DFT results

sulfur substituting for silicon with added hydrogen close to the interface between Si$_{4}$O$_{5}$N$_{2}$ and Si(001), 2.9 Å on the silicon side of interface no. 1
functional: TASK
remark: one site in one model; the same calculation in HSE06 missed its lab check
Fermi energy relative to the Si VBM at which charge states +1 and 0 are equally stable: 0.86 eV